Computed values

Within DFT-LDA, perovskite KTaO3 ((001) film at +3% biaxial strain, space group Amm2, pseudocubic axes a ≤ b, single domain at 0 K and fixed strain) (remark: the same calculation in r2SCAN+rVV10 missed its lab check; the cell is polar, so this may be a frozen ferroelectric's response; the soft mode is very sensitive to the pseudopotentials) is found to have an average static dielectric constant of 30.6, a through-thickness static relative permittivity of 33.2, an εa(0) of 29.3, a static relative permittivity along the b axis of 29.4 and a static k value in the c direction of 33.2.

the reaction Al(hfac)* → Al* + hfac* on Rh(111) (hfac: hexafluoroacetylacetonate) was studied in harmonic transition-state theory on rev-vdW-DF2 (remark: this method missed its lab check on barriers), where its log10 of the forward rate constant in s⁻¹ at 200 °C equals -2.2, its log10 of the forward rate constant in s⁻¹ at 300 °C equals 0.5, its log10 of the forward rate constant in s⁻¹ at 400 °C equals 2.4 and its log10 of the reverse rate constant in s⁻¹ at 300 °C, per site at unit coverages equals 10.7.

Ta(NH2)Br(ads) → Ta(NH2)(ads) + Br(ads) on ε-TaN(10-11) (N termination) was studied in RPBE//rev-vdW-DF2 (remark: this method puts whole depositions too far uphill), where its ΔE_rxn (species adsorbed separately) equals 0.38 eV.

The reaction Hacac → C5H7O2* + H* (by C-H scission, with further changes of bonds; Hacac = acetylacetone (enol)) on bare Pt(111) (1.07 nm² cell, gas at 10 Pa) was studied in transition-state theory on r2SCAN+rVV10 (remark: this method missed its lab check on sticking probabilities; its electronic state is in doubt; with estimated vibrations), where its base-10 logarithm of the Arrhenius A factor for reaction from the adsorbed precursor state in s⁻¹ at 250 °C equals 13.8 and its log10 of the rate constant from the adsorbed state in s⁻¹ at 250 °C equals 7.1.

The reaction [C2H3O2]* + MoF6 → F* + [C2H3O2]MoF5* at a full inhibitor layer of acetic acid (bound by AcOH → C2H3O2* + ½ H2; 7.4 per nm²) on bare W(110) (1.48 nm² cell, gas at 10 Pa) was studied in transition-state theory on rev-vdW-DF2//r2SCAN+rVV10 (remark: not checked against measurements; each molecule is taken to wait as the bound ion; with estimated vibrations), where its log10 of the back-reaction rate constant in s⁻¹ at 400 °C equals -5.7 and its log10 of the probability of reaction per gas-surface collision at 400 °C equals -20.2.

Within r2SCAN meta-GGA, an O atom (bonded to 2 In and 1 Ga; 3.42 Å from the defect) at an O vacancy holding one H (charge -1; as H on metal; the missing O was bonded to 2 In, 1 Ga and 1 Zn; nearest metals Ga at 1.7 Å, Zn at 2.6 Å, In at 2.6 Å, In at 3.0 Å and Zn at 3.4 Å) in reduced-density amorphous InGaZnO4 (ρ = 4.75 g cm⁻³) (remark: not checked against measurements; a learned potential made the glass; it may ionize in a larger cell; metals trap two of the electrons, and in HSE06 such forms are almost never as stable as charge +1; includes a lasting rearrangement of the glass; without the cell's charged background, about 0.2 eV higher per unit of positive charge; with the core hole its sign may differ) is found to have a ΔEB(O 1s, initial state) with respect to the pristine-film O average of -0.09 eV and an O 1s BE shift (initial state only, same atom, defective minus pristine) of -0.41 eV.

Within RPBE//r2SCAN+rVV10, the reaction Mg (adatom) + In (top layer) → Mg (top layer) + In (adatom) (an adatom's exchange into the top layer) on clean InAs(110) (1.57 nm² cell) (remark: not checked against measurements) is found to have a reaction energy, E(products) − E(reactants) of -0.51 eV.

Within HSE06 hybrid DFT, Fe on Hf's site in monoclinic HfO2 [P21/c] (charge 0, spin 2, about C1 symmetry, nucleus: O with 1 Fe at 1.82 Å and 2 Hf at 2.13 to 2.17 Å, 1.82 Å from the atom with the most spin) (remark: the ground state is unsure) is found to have a local p-channel spin population (PAW-sphere projection) of 0.031 electrons.

C on Si's site next to S on Si's site in diamond cubic Si [Fd-3m] (charge +1, spin 1/2, about C3v symmetry, nucleus: C with 3 Si at 1.91 Å, part of the defect and with the most spin) was studied in r2SCAN on HSE06 geometries (remark: sensitive to the k-mesh), where its spin-up minus spin-down electron count in the atom's Voronoi cell equals 0.544 electrons.

the gas-phase dissociation Sn(allyl)2 → Sn(allyl) + allyl was studied in PBE0-D3(BJ)//ωB97X-D3(BJ) (remark: not checked against measurements), where its bond dissociation energy at 0 K equals 1.71 eV.

Within DLPNO-CCSD(T)/CBS//B3LYP-D4 plus ωB97M-V/SMD solvation, the reaction HF + [B(OH)4]⁻ → H2O + [BF(OH)3]⁻ in aqueous solution (1 mol dm⁻³ in pure water, undissociated forms, no explicit solvent) (remark: ωB97M-V favors borates' fluorination far too much, to judge by measurements; the continuum hydrates HF too weakly) is found to have a G(products) − G(reactants) at 25 °C of -54.9 kJ mol⁻¹.

Within DFT (PBEsol), defective WZ GaN ([V_cation] = 4.17% of cation sites, [V_N] = 4.17% of N sites, mutually compensating) (zero stress, Ga46N46 supercell, homogeneous polarization switching via the layered hexagonal phase) (remark: the same calculation in r2SCAN+rVV10 missed its lab check; real films switch at far lower fields) is found to have an intrinsic switching field from the maximum slope of the energy path, forward of 37.9 MV/cm and an intrinsic coercive field from max. dE/dP along the path, backward switching of 37.9 MV/cm.